Simulation summary

Crystal, Space group, Functional, Result
CsGaSe₃, P2₁/c, r2SCAN+rVV10 shifted to the HSE06 gap, long-wavelength refractive index 2.22; high-frequency dielectric constant ε_∞ 4.95; n(589 nm) 2.35; long-wavelength Δn 0.214; birefringence value (Δn) at λ = 589 nm 0.254; Abbe's number 12
C₄H₈CdCl₂N₈, P2₁/c, r2SCAN+rVV10 shifted to the HSE06 gap, long-wavelength refractive index 1.76; high-frequency dielectric constant ε_∞ 3.10; n(589 nm) 1.79; long-wavelength Δn 0.380; birefringence value (Δn) at λ = 589 nm 0.414; Abbe's number 33
Nd₂Mn₃Sb₄S₁₂, P1̄, r2SCAN shifted to the HSE06 gap, long-wavelength refractive index 3.01; high-frequency dielectric constant ε_∞ 9.06; n(589 nm) 3.50; long-wavelength Δn 0.268; birefringence value (Δn) at λ = 589 nm 0.428; absorption threshold for vertical transitions at α = 1 μm⁻¹ 2.10 eV
Fr₂PoBr₂Cl₄, I4/mmm, r2SCAN shifted to the HSE06 gap with spin–orbit coupling, long-wavelength refractive index 2.05; high-frequency dielectric constant ε_∞ 4.20; n(589 nm) 2.21; long-wavelength Δn 0.147; birefringence value (Δn) at λ = 589 nm 0.253; Abbe's number 6.0
C₁₄H₁₂Co₃N₂O₁₂, P1̄, r2SCAN+rVV10 shifted to the HSE06 gap, long-wavelength refractive index 1.78; high-frequency dielectric constant ε_∞ 3.17; n(589 nm) 1.82; long-wavelength Δn 0.256; birefringence value (Δn) at λ = 589 nm 0.285; Abbe's number 27
SrGdAuTe₃, Cmcm, r2SCAN+rVV10 shifted to the HSE06 gap, long-wavelength refractive index 3.03; high-frequency dielectric constant ε_∞ 9.20; n(589 nm) 3.57; long-wavelength Δn 0.039; birefringence value (Δn) at λ = 589 nm 0.194; absorption threshold for vertical transitions at α = 1 μm⁻¹ 1.49 eV
C16H16Ag2F6N2O6S4, P-1, r2SCAN+rVV10 shifted to the HSE06 gap, long-wavelength refractive index 1.73; high-frequency dielectric constant ε_∞ 2.99; n(589 nm) 1.76; long-wavelength Δn 0.218; birefringence value (Δn) at λ = 589 nm 0.248; Abbe's number 29
NaPbCl₃, Cmcm, r2SCAN shifted to the HSE06 gap with spin–orbit coupling, long-wavelength refractive index 1.96; high-frequency dielectric constant ε_∞ 3.84; n(589 nm) 2.03; long-wavelength Δn 0.030; birefringence value (Δn) at λ = 589 nm 0.028; Abbe's number 17
AgCoPdO₄, Imma, r2SCAN+U shifted to the HSE06 gap, long-wavelength refractive index 3.12; high-frequency dielectric constant ε_∞ 9.73; n(589 nm) 4.17; long-wavelength Δn 0.201; birefringence value (Δn) at λ = 589 nm 0.622; absorption threshold for vertical transitions at α = 1 μm⁻¹ 1.75 eV
CrSnGeO6, P42nm, r2SCAN+U shifted to the HSE06 gap, long-wavelength refractive index 2.28; high-frequency dielectric constant ε_∞ 5.19; n(589 nm) 2.61; long-wavelength Δn 0.041; birefringence value (Δn) at λ = 589 nm 0.038; absorption threshold for vertical transitions at α = 1 μm⁻¹ 2.06 eV
C8H10Cu2I3NO2, P-1, r2SCAN+rVV10 shifted to the HSE06 gap, long-wavelength refractive index 1.98; high-frequency dielectric constant ε_∞ 3.93; n(589 nm) 1.95; long-wavelength Δn 0.125; birefringence value (Δn) at λ = 589 nm 0.376; absorption threshold for vertical transitions at α = 1 μm⁻¹ 1.39 eV
BaSmCuS3, Cmcm, r2SCAN shifted to the HSE06 gap, long-wavelength refractive index 2.42; high-frequency dielectric constant ε_∞ 5.87; n(589 nm) 2.57; long-wavelength Δn 0.089; birefringence value (Δn) at λ = 589 nm 0.101; absorption threshold for vertical transitions at α = 1 μm⁻¹ 2.64 eV
KNi₄(PO₄)₃, Pnnm, r2SCAN+U shifted to the HSE06 gap, long-wavelength refractive index 1.70; high-frequency dielectric constant ε_∞ 2.91; n(589 nm) 1.72; long-wavelength Δn 0.017; birefringence value (Δn) at λ = 589 nm 0.019; Abbe's number 49
HgHfGeO5, C2/c, r2SCAN shifted to the HSE06 gap, long-wavelength refractive index 1.94; high-frequency dielectric constant ε_∞ 3.75; n(589 nm) 1.98; long-wavelength Δn 0.152; birefringence value (Δn) at λ = 589 nm 0.166; Abbe's number 29
Li2CaNiH8, P-3m1, r2SCAN shifted to the HSE06 gap, long-wavelength refractive index 2.09; high-frequency dielectric constant ε_∞ 4.35; n(589 nm) 2.20; long-wavelength Δn 0.035; birefringence value (Δn) at λ = 589 nm 0.008; absorption threshold for vertical transitions at α = 1 μm⁻¹ 2.92 eV
CsKTl₂Te₂, P3̄m1, r2SCAN shifted to the HSE06 gap with spin–orbit coupling, long-wavelength refractive index 2.88; high-frequency dielectric constant ε_∞ 8.30; n(589 nm) 3.91; long-wavelength Δn 0.219; birefringence value (Δn) at λ = 589 nm 0.246; absorption threshold for vertical transitions at α = 1 μm⁻¹ 1.72 eV
LiPaBr₆, C2/m, r2SCAN+rVV10 shifted to the HSE06 gap, long-wavelength refractive index 1.97; high-frequency dielectric constant ε_∞ 3.89; n(589 nm) 2.05; long-wavelength Δn 0.048; birefringence value (Δn) at λ = 589 nm 0.063; Abbe's number 15
BiInS, Pnma, r2SCAN shifted to the HSE06 gap with spin–orbit coupling, long-wavelength refractive index 3.63; high-frequency dielectric constant ε_∞ 13.2; n(589 nm) 3.78; long-wavelength Δn 0.569; birefringence value (Δn) at λ = 589 nm 0.872; absorption threshold for vertical transitions at α = 1 μm⁻¹ 0.81 eV
CsInPo2, I4/mcm, r2SCAN+rVV10 shifted to the HSE06 gap, long-wavelength refractive index 2.80; high-frequency dielectric constant ε_∞ 7.84; n(589 nm) 3.66; long-wavelength Δn 0.306; birefringence value (Δn) at λ = 589 nm 0.434; absorption threshold for vertical transitions at α = 1 μm⁻¹ 1.86 eV
LaPdIrO6, P-31c, r2SCAN shifted to the HSE06 gap, long-wavelength refractive index 2.72; high-frequency dielectric constant ε_∞ 7.40; n(589 nm) 2.90; long-wavelength Δn 0.336; birefringence value (Δn) at λ = 589 nm 0.665; absorption threshold for vertical transitions at α = 1 μm⁻¹ 1.58 eV
LiYO2, Pnma, r2SCAN shifted to the HSE06 gap, long-wavelength refractive index 1.82; high-frequency dielectric constant ε_∞ 3.33; n(589 nm) 1.85; long-wavelength Δn 0.064; birefringence value (Δn) at λ = 589 nm 0.068; Abbe's number 47
C₁₆H₂₁NO₂, P2₁, r2SCAN+rVV10 shifted to the HSE06 gap, long-wavelength refractive index 1.67; high-frequency dielectric constant ε_∞ 2.78; n(589 nm) 1.69; long-wavelength Δn 0.138; birefringence value (Δn) at λ = 589 nm 0.152; Abbe's number 40
KLi₂SiF₈, P1̄, r2SCAN shifted to the HSE06 gap, long-wavelength refractive index 1.39; high-frequency dielectric constant ε_∞ 1.93; n(589 nm) 1.40; long-wavelength Δn 0.146; birefringence value (Δn) at λ = 589 nm 0.170; Abbe's number 41
C₁₆H₁₁NOS₂, P1̄, r2SCAN+rVV10 shifted to the HSE06 gap, long-wavelength refractive index 1.92; high-frequency dielectric constant ε_∞ 3.69; n(589 nm) 2.00; long-wavelength Δn 0.423; birefringence value (Δn) at λ = 589 nm 0.494; Abbe's number 14
LiBiSeS, R3m, r2SCAN shifted to the HSE06 gap, long-wavelength refractive index 3.21; high-frequency dielectric constant ε_∞ 10.3; n(589 nm) 3.75; long-wavelength Δn 0.122; birefringence value (Δn) at λ = 589 nm 0.232; absorption threshold for vertical transitions at α = 1 μm⁻¹ 2.25 eV
Mg₂NiBr₆, C2/m, r2SCAN+U+rVV10 shifted to the HSE06 gap, long-wavelength refractive index 1.90; high-frequency dielectric constant ε_∞ 3.60; n(589 nm) 1.94; long-wavelength Δn 0.044; birefringence value (Δn) at λ = 589 nm 0.051; Abbe's number 28
AgRhS₂, R3m, r2SCAN shifted to the HSE06 gap, long-wavelength refractive index 3.45; high-frequency dielectric constant ε_∞ 11.9; n(589 nm) 4.72; long-wavelength Δn 0.042; birefringence value (Δn) at λ = 589 nm 0.064; absorption threshold for vertical transitions at α = 1 μm⁻¹ 1.81 eV
Cs2ZrBi2, Ibam, r2SCAN+rVV10 shifted to the HSE06 gap, long-wavelength refractive index 2.96; high-frequency dielectric constant ε_∞ 8.78; n(589 nm) 3.01; long-wavelength Δn 1.172; birefringence value (Δn) at λ = 589 nm 0.983; absorption threshold for vertical transitions at α = 1 μm⁻¹ 0.76 eV
C₁₈H₁₄BrNO₂, P1̄, r2SCAN+rVV10 shifted to the HSE06 gap, long-wavelength refractive index 1.93; high-frequency dielectric constant ε_∞ 3.74; n(589 nm) 2.08; long-wavelength Δn 0.695; birefringence value (Δn) at λ = 589 nm 0.945; absorption threshold for vertical transitions at α = 1 μm⁻¹ 3.04 eV
CsBiSnBr₆, P312, r2SCAN+rVV10 shifted to the HSE06 gap, long-wavelength refractive index 2.01; high-frequency dielectric constant ε_∞ 4.05; n(589 nm) 2.11; long-wavelength Δn 0.007; birefringence value (Δn) at λ = 589 nm 0.013; Abbe's number 13
KNaCeCl₆, P3̄1c, r2SCAN+rVV10 shifted to the HSE06 gap, long-wavelength refractive index 1.71; high-frequency dielectric constant ε_∞ 2.94; n(589 nm) 1.77; long-wavelength Δn 0.013; birefringence value (Δn) at λ = 589 nm 0.015; Abbe's number 14
ZrSn2Se4, Pbam, r2SCAN+rVV10 shifted to the HSE06 gap, long-wavelength refractive index 3.22; high-frequency dielectric constant ε_∞ 10.3; n(589 nm) 4.29; long-wavelength Δn 0.242; birefringence value (Δn) at λ = 589 nm 1.221; absorption threshold for vertical transitions at α = 1 μm⁻¹ 1.10 eV